crystal & symmetry & case & measured & theory & result \\
\hline
Ge1 O5 Zn3 & P2_1 & no spin & - & r²SCAN & mass density 4.97 g/cm^3; cohesive energy (E_coh) 4.18 eV atom⁻¹ \\
NbMn4P5 & P-6m2 & - & - & r²SCAN & mass density 5.32 g/cm^3; decomposition energy ΔEd (compound minus competing phases) -4 meV per atom; cohesive energy (E_coh) 4.30 eV atom⁻¹; N(EF) 0.36 per eV per atom \\
Al2 Mn1 Se5 V1 & Pm & - & - & r²SCAN & mass density 4.43 g/cm^3; decomposition energy ΔEd (compound minus competing phases) 27 meV per atom; cohesive energy (E_coh) 4.08 eV atom⁻¹ \\
Mg2SnMoSe6 & P1 & - & - & r2SCAN+rVV10 & mass density 5.20 g/cm^3; decomposition energy ΔEd (compound minus competing phases) 54 meV per atom; cohesive energy (E_coh) 3.83 eV atom⁻¹; N(EF) 0.02 per eV per atom \\
Cr2SiBi & P-1 & - & - & r2SCAN+rVV10 & mass density 7.65 g/cm^3; decomposition energy ΔEd (compound minus competing phases) 89 meV per atom; cohesive energy (E_coh) 3.79 eV atom⁻¹; N(EF) 0.44 per eV per atom \\
fluorite-type SrBr2 & - & - & SrBr2 (tetragonal, P4/n): density 4.216 g/cm³ (298 K) & SCAN & mass density 4.13 g/cm^3 \\
In1 O1 & I4/mmm & - & - & r2SCAN+rVV10 & mass density 6.03 g/cm^3; cohesive energy (E_coh) 4.32 eV atom⁻¹ \\
F6 N1 O5 P1 Zr2 & I4_1md & - & - & r²SCAN & mass density 2.06 g/cm^3; decomposition energy ΔEd (compound minus competing phases) 144 meV per atom; cohesive energy (E_coh) 5.46 eV atom⁻¹ \\
Fe3 Ti4 Zn5 & P-6m2 & - & - & r²SCAN & mass density 6.70 g/cm^3; decomposition energy ΔEd (compound minus competing phases) 27 meV per atom; cohesive energy (E_coh) 3.58 eV atom⁻¹; N(EF) 0.54 per eV per atom \\
Bi2 Fe1 O5 & P2_1 & - & - & r2SCAN+U & mass density 8.00 g/cm^3; decomposition energy ΔEd (compound minus competing phases) 93 meV per atom \\
Cl6 Hg1 Re1 & R-3 & - & - & r2SCAN+rVV10 & mass density 5.33 g/cm^3; decomposition energy ΔEd (compound minus competing phases) 33 meV per atom; cohesive energy (E_coh) 2.94 eV atom⁻¹ \\
Ge1 In2 Ni1 O6 & P2_1/c & - & - & r2SCAN+U & mass density 7.24 g/cm^3; decomposition energy ΔEd (compound minus competing phases) 51 meV per atom \\
CaMnTiN3 & C2/m & - & - & r2SCAN+rVV10 & mass density 4.47 g/cm^3; decomposition energy ΔEd (compound minus competing phases) -12 meV per atom; cohesive energy (E_coh) 5.53 eV atom⁻¹ \\
Mn3 S4 & P-1 & - & - & r2SCAN+rVV10 & mass density 3.88 g/cm^3; cohesive energy (E_coh) 4.21 eV atom⁻¹; N(EF) 0.058 per eV per atom \\
CsZr2F9 & I4/mcm & - & - & r2SCAN+rVV10 & mass density 3.82 g/cm^3; cohesive energy (E_coh) 5.64 eV atom⁻¹ \\
Cs2 Hg3 Sn2 & I2_13 & - & - & r²SCAN & mass density 6.10 g/cm^3; decomposition energy ΔEd (compound minus competing phases) 55 meV per atom; cohesive energy (E_coh) 1.56 eV atom⁻¹ \\
CuFeRh2O5 & P-6m2 & - & - & r2SCAN+U & mass density 6.63 g/cm^3 \\
Cr1 Mn3 Mo1 Sc1 & P6_3mc & no spin & - & r²SCAN & mass density 7.61 g/cm^3; cohesive energy (E_coh) 3.54 eV atom⁻¹; N(EF) 1.226 per eV per atom \\
Co8 Ga1 Mn8 Ti15 & I4mm & - & - & r²SCAN & mass density 6.79 g/cm^3; decomposition energy ΔEd (compound minus competing phases) 31 meV per atom; cohesive energy (E_coh) 4.55 eV atom⁻¹; N(EF) 0.46 per eV per atom \\
Ge1 O2 Si2 & P4_2/mnm & - & - & r²SCAN & mass density 2.97 g/cm^3; decomposition energy ΔEd (compound minus competing phases) 286 meV per atom; cohesive energy (E_coh) 5.31 eV atom⁻¹ \\
F1 Ta1 & P-1 & - & - & r²SCAN & mass density 10.55 g/cm^3; decomposition energy ΔEd (compound minus competing phases) 48 meV per atom; cohesive energy (E_coh) 6.46 eV atom⁻¹; N(EF) 0.46 per eV per atom \\
Nb2 O5 Sr1 & P2/m & no spin & - & r²SCAN & mass density 5.54 g/cm^3; cohesive energy (E_coh) 6.61 eV atom⁻¹; N(EF) 0.137 per eV per atom \\
YFe2AlC & Cmcm & no spin & - & r²SCAN & mass density 5.77 g/cm^3; cohesive energy (E_coh) 5.03 eV atom⁻¹; N(EF) 0.545 per eV per atom \\
Fe4AlGeO8 & P21 & - & - & r²SCAN & mass density 5.20 g/cm^3; cohesive energy (E_coh) 5.35 eV atom⁻¹ \\